Calculated properties

formula, system, functional, remark, result
Al(C₂H₅) adsorbed on the Al/Ni termination of NiAl(110), -, rev-vdW-DF2, -, "d(Al_ads–Ni_surf), shortest 2.37 Å; shortest bond from adsorbate Al to surface Al 2.80 Å; d(Al–C) in the adsorbate 1.97 Å; d(C–H) in the adsorbate 1.10 Å; intra-adsorbate C–C bond length 1.54 Å"
AlMe2(OiPr) adsorbed on bare Ni(111), "adsorbed without dissociation, 1.20/nm²", rev-vdW-DF2, "at best metastable, as a reacted form is lower in r2SCAN+rVV10", length of the shortest adsorbate-to-surface Al-Ni bond 2.34 Å